Simulation summary

Task: estimate the r²SCAN+rVV10 result for monoclinic LiBaUSe₃ (P2₁/m, No. 11).
Answer: quadrupole coupling size (Ba) 13.5 MHz and highest NQR line (Ba) 7.05 MHz

Task: estimate the r²SCAN+rVV10 result for rhombohedral CsAuAl₂Br₈ (R-3, No. 148).
Answer: quadrupole coupling size (Al) 0.178 MHz and highest NQR line (Al) 0.053 MHz

Task: estimate the DFT (r2SCAN) result for orthorhombic Rh₂ZnGa (Pmma, No. 51).
Answer: quadrupole coupling size (Ga) 5.51 MHz and highest NQR line (Ga) 2.81 MHz

Q: What does DFT (r2SCAN) give for monoclinic Ba₂Mg₃In₂ (C2/m, No. 12)?
A: The quadrupole coupling size (In) is 137 MHz and the highest NQR line (In) is 22.8 MHz.